DFT results

otherwise H-covered Si(001)-2×1, reaction Si2Cl6(g) → Si2Cl5* + Cl* (dissociative adsorption) at the two atoms of one dimer (bare Si and bare Si), 2.36 nm² cell
functional: transition-state theory on rev-vdW-DF2//r2SCAN+rVV10
remark: r2SCAN+rVV10 missed its lab check on barriers
decadic logarithm of the rate of passage over the barrier (s⁻¹ per empty site) starting from gas at 1 Torr and 400 °C: 2.2
decadic logarithm of the rate of passage over the barrier (s⁻¹ per empty site) starting from gas at 1 Torr and 600 °C: 1.7
decadic logarithm of the rate of passage over the barrier (s⁻¹ per empty site) starting from gas at 1 Torr and 800 °C: 1.5
decadic logarithm of the rate of passage over the barrier (s⁻¹ per empty site) starting from gas at 1 Torr and 1000 °C: 1.3
common logarithm of the rate coefficient in s⁻¹ for reaction from the adsorbed state at T = 400 °C: 11.0
common logarithm of the rate coefficient in s⁻¹ for reaction from the adsorbed state at T = 600 °C: 11.2